First-principles data

## trigonal Br6 In1 Rb1 V1 (P-31c)
r2SCAN+U+rVV10 results
hole effective mass in the ab plane: 13 m₀

## orthorhombic Cs1 F5 Mn1 Rb1 (Pmmm)
r2SCAN+U results
effective mass of holes in the a direction: 1.0 m₀